First-principles data

According to LAK, Co2RuNi in P-6m2 (remark: not the ground state) has a magnetic moment per atom of 1.40 μ_B/atom.